Simulation summary

Within DFT-r2SCAN, half-Heusler ScRhTe(111) (outermost layer Sc, subsurface Rh, from the bulk band edges) is found to have an electron affinity of 2.43 eV.